DFT results

According to HSE06 (partly with r2SCAN force constants) + T-matrix and Boltzmann transport, a vanadium substitutional on zinc in wurtzite ZnO (#186) (q = +3, defect density 1×10²⁰ cm⁻³, without phonon-carrier scattering) (remark: the same calculation in r2SCAN missed its lab check on dopants that give free carriers; the defect's scattering is probably a little low; the longest shear waves are probably too slow) has an average inverse relaxation time for phonon-defect scattering at 0.5 THz (force-constant change ΔK only) of 0.10 ns⁻¹ and an average inverse relaxation time for phonon-defect scattering at 1 THz (force-constant change ΔK only) of 1.1 ns⁻¹. According to PBEsol (partly with r2SCAN force constants) + T-matrix and Boltzmann transport, the P_{B} defect in cubic BAs (1 × 10²⁰ cm⁻³ defects in the +1 charge state, 1 unpaired electron each, excluding scattering by free carriers) (remark: the same calculation in r2SCAN missed its lab check on dopants that give free carriers; leaves out scattering by the defect's spin or reorientation; rough, as its electronic state depends on the k-points) has an average inverse relaxation time for phonon-defect scattering at 1.5 THz (force-constant change ΔK only) of 2.0 ns⁻¹, an average inverse relaxation time for phonon-defect scattering at 2 THz (force-constant change ΔK only) of 11 ns⁻¹, an average inverse relaxation time for phonon-defect scattering at 3 THz (force-constant change ΔK only) of 290 ns⁻¹, an average inverse relaxation time for phonon-defect scattering at 4 THz (force-constant change ΔK only) of 73 ns⁻¹, an average inverse relaxation time for phonon-defect scattering at 6 THz (force-constant change ΔK only) of 48 ns⁻¹ and an average inverse relaxation time for phonon-defect scattering at 8 THz (force-constant change ΔK only) of 41 ns⁻¹. According to PBEsol (partly with r2SCAN force constants) + T-matrix and Boltzmann transport, the Hf_{C} defect in 4H-SiC (polytype 4H, h site, charge q = +2, relaxed off-site into a configuration resembling Hf_i–V_C, free-carrier scattering omitted, defect density 1e20/cm³) (remark: the same calculation in r2SCAN missed its lab check on dopants that give free carriers; the defect's scattering is probably a little low; from a small supercell, whose images affect the defect strongly) has an average inverse relaxation time for phonon-defect scattering at 2 THz (force-constant change ΔK only) of 0.57 ns⁻¹, an average inverse relaxation time for phonon-defect scattering at 3 THz (force-constant change ΔK only) of 3.4 ns⁻¹, an average inverse relaxation time for phonon-defect scattering at 4 THz (force-constant change ΔK only) of 14 ns⁻¹, an average inverse relaxation time for phonon-defect scattering at 6 THz (force-constant change ΔK only) of 200 ns⁻¹, an average inverse relaxation time for phonon-defect scattering at 8 THz (force-constant change ΔK only) of 230 ns⁻¹ and an average inverse relaxation time for phonon-defect scattering at 12 THz (force-constant change ΔK only) of 240 ns⁻¹. At the PBEsol (partly with r2SCAN force constants) + T-matrix and Boltzmann transport level, the Bi_{Ge} defect in zinc-blende GeSi (#216) (ordered approximant, net defect charge +1 e, 1×10²⁶ defects/m³, e-ph scattering omitted) (remark: the same calculation in r2SCAN missed its lab check on dopants that give free carriers; the real, disordered material conducts heat much less well) shows an average inverse relaxation time for phonon-defect scattering at 0.5 THz (force-constant change ΔK only) of 0.0016 ns⁻¹, an average inverse relaxation time for phonon-defect scattering at 1 THz (force-constant change ΔK only) of 0.028 ns⁻¹, an average inverse relaxation time for phonon-defect scattering at 1.5 THz (force-constant change ΔK only) of 0.21 ns⁻¹, an average inverse relaxation time for phonon-defect scattering at 2 THz (force-constant change ΔK only) of 2.1 ns⁻¹, an average inverse relaxation time for phonon-defect scattering at 3 THz (force-constant change ΔK only) of 31 ns⁻¹ and an average inverse relaxation time for phonon-defect scattering at 4 THz (force-constant change ΔK only) of 18 ns⁻¹. According to PBEsol (partly with r2SCAN force constants) + T-matrix and Boltzmann transport, Hf on Be's site in wurtzite BeO (P63mc) (charge +2, no free-carrier scattering, 1e20 defects/cm³) (remark: the same calculation in r2SCAN missed its lab check on dopants that give free carriers; the defect's scattering is probably a little low; rough, as a distortion around the defect is nearly unstable) has an average inverse relaxation time for phonon-defect scattering at 3 THz (force-constant change ΔK only) of 5.3 ns⁻¹, an average inverse relaxation time for phonon-defect scattering at 4 THz (force-constant change ΔK only) of 83 ns⁻¹, an average inverse relaxation time for phonon-defect scattering at 6 THz (force-constant change ΔK only) of 230 ns⁻¹, an average inverse relaxation time for phonon-defect scattering at 8 THz (force-constant change ΔK only) of 200 ns⁻¹, an average inverse relaxation time for phonon-defect scattering at 12 THz (force-constant change ΔK only) of 100 ns⁻¹ and an average inverse relaxation time for phonon-defect scattering at 16 THz (force-constant change ΔK only) of 100 ns⁻¹. At the r2SCAN + T-matrix and Boltzmann transport level, Ge on Ga's site in zinc-blende GaP (F-43m) (charge +1, no free-carrier scattering, 1e20 defects/cm³) (remark: this method missed its lab check on dopants that give free carriers; the defect's scattering is probably a little low) shows an average inverse relaxation time for phonon-defect scattering at 0.5 THz (force-constant change ΔK only) of 0.00052 ns⁻¹, an average inverse relaxation time for phonon-defect scattering at 1 THz (force-constant change ΔK only) of 0.0087 ns⁻¹, an average inverse relaxation time for phonon-defect scattering at 1.5 THz (force-constant change ΔK only) of 0.049 ns⁻¹, an average inverse relaxation time for phonon-defect scattering at 2 THz (force-constant change ΔK only) of 0.27 ns⁻¹ and an average inverse relaxation time for phonon-defect scattering at 3 THz (force-constant change ΔK only) of 6.9 ns⁻¹. At the PBEsol (partly with r2SCAN force constants) + T-matrix and Boltzmann transport level, the Sb_{Al} defect in alpha-Al2O3 (q = +2, defect density 1×10²⁰ cm⁻³, without phonon-carrier scattering) (remark: the same calculation in r2SCAN missed its lab check on dopants that give free carriers; the defect's scattering is probably a little low) shows an average inverse relaxation time for phonon-defect scattering at 2 THz (force-constant change ΔK only) of 0.19 ns⁻¹, an average inverse relaxation time for phonon-defect scattering at 3 THz (force-constant change ΔK only) of 1.1 ns⁻¹, an average inverse relaxation time for phonon-defect scattering at 4 THz (force-constant change ΔK only) of 4.0 ns⁻¹, an average inverse relaxation time for phonon-defect scattering at 6 THz (force-constant change ΔK only) of 30 ns⁻¹, an average inverse relaxation time for phonon-defect scattering at 8 THz (force-constant change ΔK only) of 79 ns⁻¹ and an average inverse relaxation time for phonon-defect scattering at 12 THz (force-constant change ΔK only) of 140 ns⁻¹. According to HSE06 (partly with r2SCAN force constants) + T-matrix and Boltzmann transport, the B_{i} defect in wurtzite GaN (#186) (q = +3, defect density 1×10²⁰ cm⁻³, without phonon-carrier scattering) (remark: the same calculation in r2SCAN missed its lab check on dopants that give free carriers; the defect's scattering is probably a little low; from a small supercell, whose images affect the defect strongly) has an average inverse relaxation time for phonon-defect scattering at 1 THz (force-constant change ΔK only) of 0.49 ns⁻¹, an average inverse relaxation time for phonon-defect scattering at 1.5 THz (force-constant change ΔK only) of 4.8 ns⁻¹, an average inverse relaxation time for phonon-defect scattering at 2 THz (force-constant change ΔK only) of 73 ns⁻¹, an average inverse relaxation time for phonon-defect scattering at 3 THz (force-constant change ΔK only) of 110 ns⁻¹, an average inverse relaxation time for phonon-defect scattering at 4 THz (force-constant change ΔK only) of 92 ns⁻¹ and an average inverse relaxation time for phonon-defect scattering at 6 THz (force-constant change ΔK only) of 130 ns⁻¹. According to r2SCAN + T-matrix and Boltzmann transport, Zr on Si's site in beta-Si3N4 (P63/m) (neutral, 1e20 defects/cm³) (remark: this method missed its lab check; this method makes the pure crystal's conductivity far too high) has an average inverse relaxation time for phonon-defect scattering at 2 THz (force-constant change ΔK only) of 1.4 ns⁻¹, an average inverse relaxation time for phonon-defect scattering at 3 THz (force-constant change ΔK only) of 17 ns⁻¹, an average inverse relaxation time for phonon-defect scattering at 4 THz (force-constant change ΔK only) of 37 ns⁻¹, an average inverse relaxation time for phonon-defect scattering at 6 THz (force-constant change ΔK only) of 180 ns⁻¹, an average inverse relaxation time for phonon-defect scattering at 8 THz (force-constant change ΔK only) of 150 ns⁻¹ and an average inverse relaxation time for phonon-defect scattering at 12 THz (force-constant change ΔK only) of 100 ns⁻¹. At the PBEsol (partly with r2SCAN force constants) + T-matrix and Boltzmann transport level, the H_{i} defect in diamond-cubic Ge (#227) (q = +1, defect density 1×10²⁰ cm⁻³, without phonon-carrier scattering) (remark: the same calculation in r2SCAN missed its lab check on dopants that give free carriers; the host's gap nearly or wholly closes in this functional; rough, as an atom is too loosely held to be harmonic) shows an average inverse relaxation time for phonon-defect scattering at 0.5 THz (force-constant change ΔK only) of 0.0046 ns⁻¹, an average inverse relaxation time for phonon-defect scattering at 1 THz (force-constant change ΔK only) of 0.094 ns⁻¹, an average inverse relaxation time for phonon-defect scattering at 1.5 THz (force-constant change ΔK only) of 17 ns⁻¹, an average inverse relaxation time for phonon-defect scattering at 2 THz (force-constant change ΔK only) of 36 ns⁻¹, an average inverse relaxation time for phonon-defect scattering at 3 THz (force-constant change ΔK only) of 16 ns⁻¹ and an average inverse relaxation time for phonon-defect scattering at 4 THz (force-constant change ΔK only) of 2.5 ns⁻¹. At the HSE06 (partly with r2SCAN force constants) + T-matrix and Boltzmann transport level, the Y_{Al} defect in zinc-blende AlP (#216) (neutral point defects, number density 1·10²⁰ cm⁻³) (remark: the same calculation in r2SCAN missed its lab check; from a small supercell, whose images affect the defect strongly) shows an average inverse relaxation time for phonon-defect scattering at 1 THz (force-constant change ΔK only) of 0.39 ns⁻¹, an average inverse relaxation time for phonon-defect scattering at 1.5 THz (force-constant change ΔK only) of 2.7 ns⁻¹, an average inverse relaxation time for phonon-defect scattering at 2 THz (force-constant change ΔK only) of 16 ns⁻¹, an average inverse relaxation time for phonon-defect scattering at 3 THz (force-constant change ΔK only) of 210 ns⁻¹, an average inverse relaxation time for phonon-defect scattering at 4 THz (force-constant change ΔK only) of 100 ns⁻¹ and an average inverse relaxation time for phonon-defect scattering at 6 THz (force-constant change ΔK only) of 49 ns⁻¹. At the HSE06 (partly with r2SCAN force constants) + T-matrix and Boltzmann transport level, the Ta_{Al} defect in wurtzite AlN (#186) (1×10^20 uncharged defects per cm³, each with 2 unpaired electrons) (remark: the same calculation in r2SCAN missed its lab check; leaves out scattering by the defect's spin or reorientation) shows an average inverse relaxation time for phonon-defect scattering at 2 THz (force-constant change ΔK only) of 0.47 ns⁻¹, an average inverse relaxation time for phonon-defect scattering at 3 THz (force-constant change ΔK only) of 2.6 ns⁻¹, an average inverse relaxation time for phonon-defect scattering at 4 THz (force-constant change ΔK only) of 9.8 ns⁻¹, an average inverse relaxation time for phonon-defect scattering at 6 THz (force-constant change ΔK only) of 110 ns⁻¹, an average inverse relaxation time for phonon-defect scattering at 8 THz (force-constant change ΔK only) of 89 ns⁻¹ and an average inverse relaxation time for phonon-defect scattering at 12 THz (force-constant change ΔK only) of 55 ns⁻¹. According to PBEsol (partly with r2SCAN force constants) + T-matrix and Boltzmann transport, the Sb_{Al} defect in zinc-blende AlAs (q = +2, defect density 1×10²⁰ cm⁻³, without phonon-carrier scattering) (remark: the same calculation in r2SCAN missed its lab check on dopants that give free carriers; the defect's scattering is probably a little low; from a small supercell, whose images affect the defect strongly) has an average inverse relaxation time for phonon-defect scattering at 0.5 THz (force-constant change ΔK only) of 0.0054 ns⁻¹, an average inverse relaxation time for phonon-defect scattering at 1 THz (force-constant change ΔK only) of 0.15 ns⁻¹, an average inverse relaxation time for phonon-defect scattering at 1.5 THz (force-constant change ΔK only) of 0.99 ns⁻¹, an average inverse relaxation time for phonon-defect scattering at 2 THz (force-constant change ΔK only) of 11 ns⁻¹, an average inverse relaxation time for phonon-defect scattering at 3 THz (force-constant change ΔK only) of 42 ns⁻¹ and an average inverse relaxation time for phonon-defect scattering at 4 THz (force-constant change ΔK only) of 24 ns⁻¹. According to HSE06 (partly with r2SCAN force constants) + T-matrix and Boltzmann transport, the N_{O} defect in monoclinic Ga2O3 (threefold-coordinated O site with two tetrahedral Ga neighbors, -1 charge state, free-carrier scattering neglected, defect concentration 1×10²⁰ cm⁻³) (remark: the same calculation in r2SCAN missed its lab check on dopants that give free carriers; the defect's scattering is probably a little low; the longest shear waves are probably too slow) has an average inverse relaxation time for phonon-defect scattering at 1 THz (force-constant change ΔK only) of 0.049 ns⁻¹. At the PBEsol (partly with r2SCAN force constants) + T-matrix and Boltzmann transport level, the Mg_{In} defect in GaInZnO4 (#160) (ordered approximant, net defect charge +1 e, 1×10²⁶ defects/m³, e-ph scattering omitted) (remark: the same calculation in r2SCAN missed its lab check on dopants that give free carriers; the defect's scattering is probably a little low; the real, disordered material conducts heat much less well) shows an average inverse relaxation time for phonon-defect scattering at 0.5 THz (force-constant change ΔK only) of 0.097 ns⁻¹, an average inverse relaxation time for phonon-defect scattering at 1 THz (force-constant change ΔK only) of 1.6 ns⁻¹, an average inverse relaxation time for phonon-defect scattering at 1.5 THz (force-constant change ΔK only) of 11 ns⁻¹, an average inverse relaxation time for phonon-defect scattering at 2 THz (force-constant change ΔK only) of 34 ns⁻¹, an average inverse relaxation time for phonon-defect scattering at 3 THz (force-constant change ΔK only) of 63 ns⁻¹ and an average inverse relaxation time for phonon-defect scattering at 4 THz (force-constant change ΔK only) of 81 ns⁻¹. At the r2SCAN + T-matrix and Boltzmann transport level, the Ta_{In} defect in ZB InP (q = +2, defect density 1×10²⁰ cm⁻³, without phonon-carrier scattering) (remark: this method missed its lab check on dopants that give free carriers; the defect's scattering is probably a little low) shows an average inverse relaxation time for phonon-defect scattering at 0.5 THz (force-constant change ΔK only) of 0.044 ns⁻¹, an average inverse relaxation time for phonon-defect scattering at 1 THz (force-constant change ΔK only) of 1.4 ns⁻¹, an average inverse relaxation time for phonon-defect scattering at 1.5 THz (force-constant change ΔK only) of 20 ns⁻¹, an average inverse relaxation time for phonon-defect scattering at 2 THz (force-constant change ΔK only) of 50 ns⁻¹ and an average inverse relaxation time for phonon-defect scattering at 3 THz (force-constant change ΔK only) of 78 ns⁻¹.